First-principles data

rev-vdW-DF2 predicts that the band of the antisymmetric C-H stretch of CH3 bonded to Si (6 modes per cell) at the reacting site after the step O-H* + SiMe3(NMe2) → O-SiMe3* + HNMe2 on α-quartz SiO$_{2}$(10$\bar{1}$0) surface with 7.6 vicinal silanols/nm² (lateral cell size 1.3 nm²) (remark: not checked against measurements; the product may have lower forms) has an IR intensity per cell with the field normal to the surface of 8.5 km/mol.
RPBE on rescaled r2SCAN geometries predicts that a free-standing 0.47 nm thick (112) film of HfAl$_{3}$ in I4/mmm (D0₂₂ structure, 2 atomic layers, 300 K, current along [1$\bar{1}$0]) (remark: not checked against measurements) has a ballistic conductance per width G/W at -0.2 eV relative to the Fermi level of 3.62 G₀/nm, a ballistic conductance per width G/W at -0.1 eV relative to the Fermi level of 2.87 G₀/nm, a ballistic conductance per width G/W at +0.1 eV relative to the Fermi level of 2.45 G₀/nm and a ballistic conductance per width G/W at +0.2 eV relative to the Fermi level of 2.55 G₀/nm.
ωB97M-V/SMD//B3LYP-D4 predicts that the third transition state in the aqueous cleavage of the Si-Si bond of Si(OH)3-SiH2CH3 (a cluster model of carbon-doped silicon) by F⁻ (3 further explicit waters, etchant at 1 mol/L, associative path; at this point: H transfer) has an IAO-derived charge of the silicon center of 1.97 e and an IAO partial charge of the leaving silicon atom of 0.14 e.
r2SCAN on HSE06 geometries predicts that a substitutional calcium impurity at the gallium site complexed with a substitutional manganese impurity at the gallium site (Ca$_{\mathrm{Ga}}$–Mn$_{\mathrm{Ga}}$) in gallium nitride (charge +1, spin 1, about Cs symmetry, nucleus: Ga with 4 N at 1.91 to 2.02 Å, 3.25 Å from the atom with the most spin, mean of 2 alike) (remark: the isotropic part lacks core polarization; in a test radical the isotropic part was over 25% off the all-electron value) has a ⁶⁹Ga isotropic hyperfine coupling of 25.5 MHz and a b(⁶⁹Ga) (axial hf term, A∥ = a + 2b) of 2.52 MHz.
ωB97M-V//ωB97X-D3(BJ) predicts that the vapor-phase conversion of SnH(CH$_{3}$)$_{3}$ and AlH$_{3}$ into SnH$_{2}$(CH$_{3}$)$_{2}$ and AlH$_{2}$(CH$_{3}$) by exchange of ligands (remark: not checked against measurements) has a ΔH$_{r}$(T = 298 K) of -21.2 kJ mol⁻¹, a Gibbs free energy of reaction at 100 °C and 1 bar of -30.0 kJ mol⁻¹, a Gibbs free energy of reaction at 200 °C and 1 bar of -32.3 kJ mol⁻¹, a Gibbs free energy of reaction at 300 °C and 1 bar of -34.6 kJ mol⁻¹ and a Gibbs free energy of reaction at 400 °C and 1 bar of -37.0 kJ mol⁻¹.
ωB97M-V//ωB97X-D3(BJ) predicts that the gas-phase reaction Hf(MeCp)2(CH3)2 + SiH(NH2)3 → HfH(MeCp)(CH3)2 + Si(NH2)3(cyclo[C(CH3)CHCHCHCH]) (second reactant: a molecular model of a hydride on nitride; surface modeled: silicon nitride) (remark: not checked against measurements; the saddle lies below the separated products; another of the model's groups binds in the highest saddle, which may lie too low) has an activation enthalpy ΔH‡ at 298 K for the singlet pathway from isolated reactants of 162.5 kJ mol⁻¹.
r²SCAN predicts that wurtzite Al0.67Sc0.33N with Mg on 8.33% of the cation sites and Si on 8.33% of the cation sites (stress-free, one quasi-random Al24Sc16Si4Mg4N48 cell, lowest unconstrained path found for polarization reversal in 48 formula units) (remark: not checked against measurements) has a transition-state energy for polarization switching, relative to the initial polar state of 55.9 meV per formula unit.
HSE06 gives a substitutional tin impurity at the aluminum site (Sn$_{\mathrm{Al}}$) in Al$_{3}$GaP$_{4}$ in P$\bar{4}$3m (ordered alloy) (remark: this method missed its lab check) a highest thermodynamically stable charge state of 1 e and a lowest value of q among the stable charge states of 0.00 e.
transition-state theory on ωB97M(2)//PBE0-D3(BJ) gives the gas-phase reaction Ga(iPr-amd) + H2O → Ga(OH) + HiPr-amd (iPr-amd: N,N'-diisopropylacetamidinato) (remark: not checked against measurements; the saddle lies below the separated products; the reactants first form a complex; the barrier from the reactants' complex may be much higher) a lg(k′/s⁻¹) at 200 °C and 100 Pa coreactant partial pressure, pseudo-first-order of 2.8, a lg(k′/s⁻¹) at 300 °C and 100 Pa coreactant partial pressure, pseudo-first-order of 2.6 and a lg(k′/s⁻¹) at 400 °C and 100 Pa coreactant partial pressure, pseudo-first-order of 2.5.
r²SCAN gives N on O's site next to N on O's site in monoclinic HfO2 in P21/c (on the O site with 4 Hf neighbours at a mean 2.20 Å and the O site with 4 Hf neighbours at a mean 2.20 Å, net spin 1 μB at charge -1 and 0 μB at charge -2, in a metastable form at charge -2) (remark: one charge is never the lowest (negative U); the pair isn't bound at some charges; such values missed their lab check) an emission FWHM at 0 K for electron capture in charge state -1 of 0.51 eV.
HISS gives Au on Si's site with added H near the interface of SiO2 on Si0.75Ge0.25(001) strained to Si (at a depth of 3.6 Å in the Si$_{0.75}$Ge$_{0.25}$ from interface 1) (remark: one site in one model; not checked against measurements) a passivation reaction energy E$_{r}$ (products minus reactants) using H$_{2}$ molecules as the reference, with the Fermi level halfway between the Si$_{0.75}$Ge$_{0.25}$ band edges of 0.34 eV.
rev-vdW-DF2 predicts that Rh(100) with adsorbed CH$_{3}$C(O)$_{2}$CHC(CH)O has a sum of net atomic Bader charges over the adsorbate of -1.34 e, a work function change upon adsorption at one adsorbate per 1.16 nm² of -0.28 eV and a highest harmonic vibrational frequency of the adsorbate of 3041 cm-1.